Formula; System; Method; Remark; Result
bare WC(0001), W termination; "reaction [C6H5N]H* + Hf(NMe2)4 → [C6H5N]Hf(NMe2)3* + HNMe2 (Hf(NMe2)4 = tetrakis(dimethylamido)hafnium) at a full inhibitor layer of aniline (bound by aniline → C6H6N* + ½ H2; 3.4 per nm²), supercell area of 0.88 nm²"; rev-vdW-DF2//r²SCAN+rVV10; "not checked against measurements; the layer has a lower form"; "E_TS relative to the separated reactants -0.47 eV; ΔE, separated reactants → adsorbed products -1.39 eV; reaction energy including product desorption, relative to the separated reactants -0.61 eV"
pristine (100) surface of TiN; "reaction [C8H17O3P]H* + MoCl5 → [C8H17O3P]MoCl4* + HCl at a full inhibitor layer of octylphosphonic acid (bound by OctPO3H2 → PC8H18O3* + ½ H2; 5.0 per nm²), cell footprint 1.78 nm², gas pressure set to 10 Pa"; transition-state theory on optB88-vdW//r²SCAN+rVV10; "not checked against measurements; a higher saddle may lie on the way; with estimated vibrations"; "log10 of the rate constant of the reverse reaction in s⁻¹ at 400 °C 2.2; log10 of the reactive sticking coefficient at 400 °C -10.9"
bare Cu(111) surface; "reaction Ru(tmm)(CO)3 → C7H5O3Ru* + H* (by C-H scission; Ru(tmm)(CO)3 = tricarbonyl(trimethylenemethane)ruthenium), supercell area of 0.88 nm²"; RPBE//r²SCAN+rVV10; r2SCAN+rVV10 missed its lab check on barriers; "E_TS relative to the separated reactants 2.60 eV; largest E_a from a path minimum 1.18 eV"
amorphous HfO2 with 6.7 OH per nm²; reaction O-H* + SiCl4 → O-SiCl3* + HCl, 1.19 nm² cell; HSE06-D3(BJ)//r²SCAN+rVV10; "r2SCAN+rVV10 missed its lab check on barriers; a lower path may exist; an adduct forms first, over the path's highest saddle; one patch of a glass that a learned potential made; the saddle may be that of another motion"; "ΔE‡ (from the adsorbed state) 0.78 eV; transition-state energy (relative to the separated reactants, after an earlier step) -0.88 eV; transition-state energy of an earlier step on adsorption (relative to the separated reactants) -0.26 eV"
bare Ru(0001) surface; "reaction MeSO3H → CH3O3S* + H* (by C-H scission; MeSO3H = methanesulfonic acid), cell footprint 1.01 nm², gas pressure set to 10 Pa"; transition-state theory on optB88-vdW//r²SCAN+rVV10; "r2SCAN+rVV10 missed its lab check on sticking probabilities; a lower, reacted state exists; with estimated vibrations"; common logarithm of the forward reaction rate coefficient (per second, from the adsorbed state) at 250 °C 6.8
amorphous SiO₂ surface with an OH density of 4.1 nm⁻²; "MoCl5 adsorbed on a full inhibitor layer of benzoic acid (bound by PhCOOH + OH* → C7H5O2* + H2O; 3.4 per nm²), supercell area of 1.45 nm²"; transition-state theory on rev-vdW-DF2//r²SCAN+rVV10; "not checked against measurements; one patch of a glass that a learned potential made; the slab has a lower form; with estimated vibrations"; "Arrhenius activation energy of molecular desorption at 400 °C 0.50 eV; log10 of the molecular desorption rate constant in s⁻¹ at 250 °C 11.7; log10 of the molecular desorption rate constant in s⁻¹ at 400 °C 12.8"
amorphous Al₂O₃ surface with an OH density of 7.2 nm⁻²; "reaction O-H* + WOCl4 → O-WOCl3* + HCl at a full inhibitor layer of aniline (bound by aniline + OH* → C6H6N* + H2O; 4.5 per nm²), cell footprint 1.11 nm², gas pressure set to 10 Pa"; transition-state theory on r²SCAN+rVV10; "not checked against measurements; from a constrained structure, not a true saddle; its electronic state is in doubt; one patch of a glass that a learned potential made; the slab has a lower form; with estimated vibrations"; "log10 of the frequency factor for reaction of the adsorbed molecule in s⁻¹ at 400 °C 12.3; common logarithm of the forward reaction rate coefficient (per second, from the adsorbed state) at 400 °C -17.2"
bare W(110) surface; "NH3 adsorbed on a full inhibitor layer of butanethiol (bound by BuSH → C4H9S* + ½ H2; 6.1 per nm²), cell footprint 1.48 nm², gas pressure set to 10 Pa"; transition-state theory on optB88-vdW//r²SCAN+rVV10; "r2SCAN+rVV10 missed its lab check on layers' densities and losses; includes a rearrangement of the surface"; lg θ_eq for molecular adsorption at 250 °C, with no reactions considered -12.0
Si(100)-(2×1) with H-Si-Si-H surface dimers (one H per dimer atom); reaction MoO2(acac)2 → MoC10H14O5* + O* (MoO2(acac)2 = bis(acetylacetonato)dioxomolybdenum), supercell area of 2.36 nm²; optB88-vdW//r²SCAN+rVV10; r2SCAN+rVV10 missed its lab check on barriers; "ΔE‡ (from the adsorbed state) 0.59 eV; E_TS relative to the separated reactants -0.42 eV"
hydroxylated hexagonal La2O3(0001), with 10.0 OH per nm²; reaction Hf(NMe2)4 → Hf(NMe2)3* + NMe2* (Hf(NMe2)4 = tetrakis(dimethylamido)hafnium), 1.20 nm² cell; optB88-vdW//r²SCAN+rVV10; "not checked against measurements; the slab has a lower form; the surface has many forms, and lower ones may exist"; ΔE, separated reactants → adsorbed products -1.48 eV
bare C54-TiSi2(001); "MoCl5 adsorbed on a full inhibitor layer of bis(dimethylamino)dimethylsilane (bound by SiMe2(NMe2)2 → SiC4H12N* + C2H6N*; 1.3 per nm²), 1.57 nm² cell"; transition-state theory on optB88-vdW//r²SCAN+rVV10; "not checked against measurements; the inhibitors move aside, over an unknown barrier; the slab has a lower form; with estimated vibrations"; "Arrhenius activation energy of molecular desorption at 400 °C 5.40 eV; log10 of the molecular desorption rate constant in s⁻¹ at 250 °C -32.7; log10 of the molecular desorption rate constant in s⁻¹ at 400 °C -21.1; log10 of the molecular desorption rate constant in s⁻¹ at 550 °C -13.7"
bare Co(0001) surface; "reaction Hf(NMe2)4 → Hf(NMe2)3* + NMe2* (Hf(NMe2)4 = tetrakis(dimethylamido)hafnium) at a full inhibitor layer of butylphosphonic acid (bound by BuPO3H2 → PC4H10O3* + ½ H2; 5.4 per nm²), supercell area of 1.47 nm²"; r²SCAN+rVV10; "not checked against measurements; a surface atom is drawn up, over an unknown barrier; the top may be a constrained point on the way into the layer"; E_TS relative to the separated reactants 4.35 eV
H-covered Si₀.₅Ge₀.₅(100)-(2×1) in which both atoms of every dimer carry one H each; reaction Si-H* + Ru(dmbd)(CO)3 → Si-Ru(CO)3(dmbd·H)* (Ru(dmbd)(CO)3 = tricarbonyl(2,3-dimethylbutadiene)ruthenium), cell footprint 1.22 nm², gas pressure set to 10 Pa; transition-state theory on HSE06-D3(BJ)//r²SCAN+rVV10; "r2SCAN+rVV10 missed its lab check on sticking probabilities; one random arrangement of the alloy; the product can fall back, so it assumes a further step that takes 1 s; the saddle may be that of another motion; with estimated vibrations"; "log10 of the net rate per site in s⁻¹ at 150 °C, ignoring competing reactions -10.5; log10 of the net rate per site in s⁻¹ at 250 °C, ignoring competing reactions -9.5; log10 of the net rate per site in s⁻¹ at 350 °C, ignoring competing reactions -10.1; log10 of the net rate per site in s⁻¹ at 450 °C, ignoring competing reactions -10.6"
O-Mo(NtBu)2(NMe2)* on amorphous TiO₂ (4.1 OH nm⁻²) formed from (tBuN)2(NMe2)2Mo and O-H* by HNMe2 elimination; reaction Mo(NtBu)2(NMe2)* + H2 → MoH(NtBu)2* + HNMe2 (with further changes of bonds), cell footprint 1.46 nm², gas pressure set to 10 Pa; transition-state theory on ωB97M-V//r²SCAN+rVV10; "not checked against measurements; one patch of a glass that a learned potential made; other bonds change too; the precursor's own reaction is doubtful"; "Arrhenius activation energy of the surface reaction starting from the adsorbed state at 250 °C 0.43 eV; common logarithm of the forward reaction rate coefficient (per second, from the adsorbed state) at 250 °C 7.1; log10 of the rate constant of the reverse reaction in s⁻¹ at 250 °C 1.5; E_a,des of the gaseous product at 250 °C (Arrhenius) 0.99 eV; log10 of the first-order rate constant for desorption of the gaseous product in s⁻¹ at 250 °C 7.8; log10 of the reactive sticking coefficient at 250 °C -5.9"
amorphous Si₃N₄ surface with 4.3 NH₂ nm⁻² and 4.3 NH nm⁻²; reaction N-H* + Cu(hfac)2 → N-Cu(hfac)* + Hhfac (Cu(hfac)2 = bis(hexafluoroacetylacetonato)copper), cell footprint 2.33 nm², gas pressure set to 10 Pa; transition-state theory on optB88-vdW//r²SCAN+rVV10; "r2SCAN+rVV10 missed its lab check on sticking probabilities; a lower, reacted state exists; an unconfirmed saddle; its edge-sharing tetrahedra may be unusually reactive; one patch of a glass that a learned potential made; the saddle may be that of another motion; the slab has a lower form; with estimated vibrations"; "Arrhenius activation energy of the surface reaction starting from the adsorbed state at 250 °C 1.19 eV; common logarithm of the forward reaction rate coefficient (per second, from the adsorbed state) at 250 °C 1.2; log10 of the rate constant of the reverse reaction in s⁻¹ at 250 °C 8.9; log10 of the reactive sticking coefficient at 250 °C -1.0"
clean c-TaN(100), distorted; dichlorobis(cyclopentadienyl)hafnium adsorbed, supercell area of 1.54 nm²; transition-state theory on optB88-vdW//r²SCAN+rVV10; "not checked against measurements; a structure isn't fully relaxed; its electronic state is in doubt; the ideal slab's distortion is peculiar to this cell"; "Arrhenius activation energy of molecular desorption at 250 °C 2.34 eV; log10 of the molecular desorption rate constant in s⁻¹ at 150 °C -9.3; log10 of the molecular desorption rate constant in s⁻¹ at 250 °C -3.9; log10 of the molecular desorption rate constant in s⁻¹ at 350 °C -0.3; log10 of the molecular desorption rate constant in s⁻¹ at 450 °C 2.2"